DFT results

| compound | space group | case | functional | work function [eV] |
|---|---|---|---|---|
| D022 VPt3 (100) | I4/mmm | 5.8 Å slab | PBEsol | 5.10 |
| AgSn5Sb4 | I4/mmm | (100) surface, 6.0 Å film | PBEsol | 4.25 |